| Formula | Symmetry | Case | Method | Remark | Formation energy [eV] |
|---|---|---|---|---|---|
| NbLi<sub>5</sub>O<sub>5</sub> | C2/c | neutral antisite niobium on the lithium sublattice (site 1 of 3), relative to the pure elements, supercell of 44 atoms | DFT-PBEsol | - | 3.61 |
| Bi<sub>6</sub>LaCa | P4/mmm | neutral bismuth vacancy defect (next to 8 Bi, 2 Ca and 2 La), relative to the pure elements, supercell of 32 atoms | SevenNet-0 (machine-learned potential) | - | 0.20 |
| HfCuKS<sub>3</sub> | Cmcm | neutral antisite copper on the hafnium sublattice, relative to the pure elements, supercell of 36 atoms | DFT (r2SCAN) | - | 6.60 |
| Sn<sub>2</sub>CuNi | Pmma | neutral copper vacancy defect, relative to the pure elements, supercell of 32 atoms | BLYP | doubtful: it includes the strain energy of another functional's geometry | 0.12 |